{"compound": "V2CdBr6", "space_group": "C2/m", "method": "HSE06+D3(BJ)", "computed band gap [eV]": 3.14}
{"compound": "Co3PtNi3", "space_group": "P63/m", "system": "(0001) surface, 6.1 Å film", "method": "r2SCAN+rVV10", "net spin moment [Bohr magnetons per atom]": 1.22}
{"compound": "Sc3Au2Ga4", "space_group": "C2/m", "method": "r2SCAN meta-GGA", "lattice constant a [Å]": 10.12, "unit-cell parameter b [Å]": 4.377, "cell length c [Å]": 8.155}
{"compound": "211 MAX phase Ti2AlC", "method": "SCAN", "N(E) within ~0.4 eV of EF [states/eV per atom]": 0.362}
{"compound": "Ti2NbSb", "space_group": "P4/mmm", "system": "(110) surface plane, 9.7 Å thick layer", "method": "r2SCAN meta-GGA", "work function Φ [eV]": 4.27}
{"compound": "ordered Ga0.75Al0.25BN2", "space_group": "Cm", "system": "Va_N^{0} center (site 5 of 6), 32 atoms per supercell", "method": "r2SCAN-L", "computed largest energy gap near the Fermi level [eV]": 1.503, "computed HOMO-LUMO energy gap ΔEHL [eV]": 0.540}
{"compound": "CsVI3", "space_group": "P63/mmc", "system": "(10-10) surface plane, 20.7 Å thick layer", "method": "r2SCAN+D3(BJ)-ATM", "remark": "not the ground state", "largest local spin magnetic moment μ_spin [Bohr magnetons]": 2.787}
{"compound": "Mg6RhIn2", "space_group": "P31m", "method": "rev-vdW-DF2", "remark": "doubtful", "N(E) within ~0.4 eV of EF [states/eV per atom]": 0.380}